First-principles data

Q: What does ωB97M-V/SMD//B3LYP-D4 give for IM2 in aqueous OH⁻/N(CH3)4⁺ cleavage of the Si–Ge bond of the SiGe model cluster Si(GeH3)2(OH)–GeH3 (3 further explicit waters, etchant at 1 mol/L, its parts already together, associative path; at this point: with the bond broken and a new group on the center)?
A: The IAO partial charge of the central Si is 1.13 e and the q_IAO(leaving Ge) is -0.39 e.

Q: What does ωB97M-V/SMD//B3LYP-D4 give for the second intermediate in the aqueous cleavage of the Si-Si bond of Si(OH)3-SiH2PH2 (a cluster model of phosphorus-doped silicon) by HF (3 further explicit waters, etchant at 1 mol/L, associative path; at this point: with the bond broken and a new group on the center)?
A: The IAO partial charge of the central Si is 2.00 e, the q_IAO(leaving Si) is -0.16 e and the Wiberg bond index of the newly formed Si–F bond is 0.62.

Task: estimate the ωB97M-V/SMD//B3LYP-D4 result for intermediate 2 of the Si(GeH3)(SiH3)(OH)-GeH3 + OH⁻ reaction in water (Si–Ge scission, cluster model of SiGe) (3 further explicit waters, etchant at 1 mol/L, associative path; at this point: with the bond broken and a new group on the center).
Answer: IAO partial charge of the central Si 1.08 e and q_IAO(leaving Ge) -0.36 e

Q: What does ωB97M-V/SMD//B3LYP-D4 give for the fourth transition state in the aqueous cleavage of the Si-As bond of SiF3-AsH2 (a cluster model of arsenic-doped silicon) by OH⁻ (3 further explicit waters, etchant at 1 mol/L, associative path; at this point: H transfer)?
A: The IAO partial charge of the central Si is 2.05 e and the q_IAO(leaving As) is -0.55 e.

Q: What does ωB97M-V/SMD//B3LYP-D4 give for the second intermediate in the aqueous cleavage of the Si-Si bond of Si(SiH3)2F-SiH3 (a cluster model of silicon) by F⁻ with NH4⁺ (3 further explicit waters, etchant at 1 mol/L, its parts already together, associative path; at this point: with the bond broken and a new group on the center)?
A: The IAO partial charge of the central Si is 1.14 e and the q_IAO(leaving Si) is -0.28 e.

Q: What does ωB97M-V/SMD//B3LYP-D4 give for the second intermediate in the aqueous cleavage of the Si-Si bond of SiF3-SiH(SiH3)2 (a cluster model of silicon) by OH⁻ (3 further explicit waters, etchant at 1 mol/L, associative path; at this point: with the bond broken and a new group on the center)?
A: The IAO partial charge of the central Si is 2.12 e, the q_IAO(leaving Si) is -0.45 e and the Wiberg bond index of the newly formed Si–O bond is 0.89.

Task: estimate the ωB97M-V/SMD//B3LYP-D4 result for the third transition state in the aqueous cleavage of the Si-Si bond of SiH3-SiH3 (a cluster model of silicon) by NH3 (3 further explicit waters, etchant at 1 mol/L, direct path with no adduct; at this point: 2 H transfers).
Answer: IAO partial charge of the central Si 0.97 e and q_IAO(leaving Si) -0.09 e

Q: What does ωB97M-V/SMD//B3LYP-D4 give for the second intermediate in the aqueous cleavage of the Si-Si bond of SiH(OH)2-SiH3 (a cluster model of silicon) by HF with H3O⁺ (3 further explicit waters, etchant at 1 mol/L, its parts already together, associative path; at this point: with the bond broken and a new group on the center)?
A: The IAO partial charge of the central Si is 1.76 e, the q_IAO(leaving Si) is -0.21 e and the Wiberg bond index of the newly formed Si–F bond is 0.63.